## AlH2Cp adsorbed on Al/Rh-terminated RhAl(110)
detailed balance with unit sticking on RPBE//rev-vdW-DF2 results
remark: the same calculation in rev-vdW-DF2 missed its lab check on binding energies; some starts fell apart, so it may be short-lived
desorption rate constant at 200 °C, log10(k/s⁻¹): 0.4
desorption rate constant at 300 °C, log10(k/s⁻¹): 3.6
desorption rate constant at 400 °C, log10(k/s⁻¹): 5.9

## amorphous In-Ga-Zn oxide (In:Ga:Zn = 1:3:2), Ga atom (neighbours O at 1.82, 1.82 and 1.83 Å; nearest metal Zn at 2.84 Å; 1.92 Å from the defect) with the most spin in its sphere at an O vacancy (charge +1; the missing O was bonded to 2 Ga and 1 Zn; nearest metals Ga at 1.8 Å, Ga at 1.9 Å, Zn at 2.7 Å, Ga at 3.5 Å and Zn at 3.6 Å)
r²SCAN results
remark: not checked against measurements; a learned potential made the glass; this method's Ga and In couplings were 30 to 70% too small in two measured radicals; the isotropic part lacks core polarization; this form is never the stable one in HSE06
isotropic component of the ⁶⁹Ga hyperfine coupling tensor: 948 MHz
principal ⁶⁹Ga hyperfine coupling constant of smallest magnitude: 892 MHz
⁶⁹Ga hyperfine tensor eigenvalue of second-largest magnitude: 897 MHz
⁶⁹Ga hyperfine tensor eigenvalue of greatest magnitude: 1055 MHz

## an isolated pair of neutral O and Mo atoms, lowest electronic state found, head-on collision, by centre-of-mass energy
scalar-relativistic MP2 results
remark: not checked against measurements
classical turning point at 1000 eV: 0.437 angstrom

## Al3Ir (P63/mmc), randomly placed Ir vacancies, 6.2 per 100 lattice sites, or 25% of the Ir sites
r2SCAN on PBEsol geometries results
remark: the perfect host distorts too; many defects may have changed form on relaxing
approximate percentage of the projected density of states at E_F on Al atoms: 42 %
approximate percentage of the projected density of states at E_F on Ir atoms: 58 %

## clean W(110) surface, reaction Mo(PhEt)2 → C16H19Mo* + H* (by C-H scission; Mo(PhEt)2 = bis(ethylbenzene)molybdenum), supercell area 1.13 nm², p_gas = 10 Pa
transition-state theory on rev-vdW-DF2//r2SCAN+rVV10 results
remark: this method missed its lab check on sticking probabilities; a lower, reacted state exists; a structure isn't fully relaxed; assumes that the H is carried off; crowded by its periodic images; the adsorbed molecule has a nearly broken bond
lg(r_net / s⁻¹) per site, competing pathways excluded, T = 150 °C: 3.7
lg(r_net / s⁻¹) per site, competing pathways excluded, T = 250 °C: 4.1
lg(r_net / s⁻¹) per site, competing pathways excluded, T = 350 °C: 4.1
lg(r_net / s⁻¹) per site, competing pathways excluded, T = 450 °C: 4.0

## C2H5 on the (211) surface of rhodium
rev-vdW-DF2 results
q_Bader(ads): -0.13 e
work function change upon adsorption at one adsorbate per 1.07 nm²: -0.36 eV
top harmonic vibrational frequency of the adsorbed species: 3002 cm⁻¹

## amorphous indium gallium zinc oxide with an atomic ratio of In:Ga:Zn = 1:3:6, O vacancy holding one H (charge 0; as H on metal; the missing O was bonded to 4 Zn; nearest metals Zn at 2.0 Å, Zn at 2.0 Å, Zn at 2.0 Å, Zn at 2.2 Å and Zn at 3.2 Å)
HSE06 results
remark: not checked against measurements; a learned potential made the glass; it may ionize in a larger cell
ΔE vs. the mean of the q+1 and q−1 charge states (state q never stable if ΔE > 0): 0.63 eV

## O interstitial in a TaN(001)/amorphous HfO2/TaN(001) stack with 4.8 additional O per nm², separation of 2.2 Å from the electrode's top atomic plane facing interface 1, areal concentration 8.0×10¹³ cm⁻²
LAK results
remark: one site in one model
ΔN_Bader of the electrode due to the defect (positive for electrons gained): -1.10
net Bader charge of the O atom: -1.28 e

## reaction 2 RuCp2(g) + 3 SiH4(g) → Ru2Si3(s) + 10 C2H2(g) + 6 H2(g)
r2SCAN+rVV10//rev-vdW-DF2 results
remark: this method missed its lab check, putting depositions too far uphill
ΔE_el for the reaction: 18.69 eV
free energy change of the reaction at 200 °C, 1 bar of each gas: 9.52 eV
free energy change of the reaction at 300 °C, 1 bar of each gas: 7.82 eV
free energy change of the reaction at 400 °C, 1 bar of each gas: 6.09 eV

## ZrO2:Er (Pca2₁, 18.8% cation-site substitution, 4.69% of O sites vacant for charge balance), fully relaxed, one Zr26Er6O61 special quasirandom structure (SQS), single-domain, x_1 along the long axis and x_3 along P, with P referenced to fluorite
GGA-PBEsol results
remark: not checked against measurements; the polar phase is strongly distorted; a more distorted form of the stress-free polar phase is lower
elastic constant C44: 59 GPa
elastic constant C55: 53 GPa
elastic constant C66: 71 GPa

## corundum (aluminum oxide), (C_Al–H_i) defect complex, charge +1, spin 1/2, about C1 symmetry, nucleus: O with 4 Al at 1.84 to 1.97 Å, 2.55 Å from the atom with the most spin
DD-PBE0 on HSE06 geometries results
remark: this charge is never the stable one
isotropic hyperfine parameter a for ¹⁷O: -8.76 MHz
¹⁷O anisotropic HFCC A_aniso (A∥ = A_iso + 2A_aniso): -3.17 MHz
¹⁷O C_Q: 2.53 MHz
Voronoi atomic spin population ρ: 0.019 electrons

## the gas-phase silylation Ru(EtCp)2 + SiH4 → Ru(EtCp)(SiH3) + EtCpH, EtCpH: 1-ethylcyclopentadiene
PBE0-D3(BJ)//ωB97X-D3(BJ) results
remark: not checked against measurements
enthalpy change at 298 K from the separated reactants to the singlet activated complex of step 1 of 2: 138.3 kJ/mol